1. orthorhombic calcium gallium oxide (Ca$_{2}$Ga$_{2}$O$_{5}$) [Pbca]: Boltzmann equation in r²SCAN off-diagonal fraction κ$_{OD}$/κ$_{L}$ at room temperature (BTE, r2SCAN) 30.84 %, average phonon linewidth-to-frequency ratio at room temperature from the Boltzmann transport equation with r2SCAN 3.11 %, average lattice thermal conductivity at room temperature from the Boltzmann transport equation with r2SCAN 2.64 W/(m·K)
2. cubic sodium indium sulfide (NaIn$_{5}$S$_{8}$) [F$\bar{4}$3m]: Boltzmann equation in r²SCAN+rVV10 off-diagonal fraction κ$_{OD}$/κ$_{L}$ at room temperature (BTE, r2SCAN) 14.88 %, κ$_{ph}$ anisotropy ratio (max/min, 300 K, r2SCAN-BTE) 1.00, lattice thermal conductivity along the least conductive direction at room temperature (BTE, r2SCAN) 1.80 W/(m·K), average phonon linewidth-to-frequency ratio at room temperature from the Boltzmann transport equation with r2SCAN 3.75 %, average lattice thermal conductivity at room temperature from the Boltzmann transport equation with r2SCAN 1.80 W/(m·K), direction-averaged lattice thermal conductivity κ$_{L}$ for 50 nm grains at room temperature from dispersion-corrected r2SCAN 1.1 W/(m·K)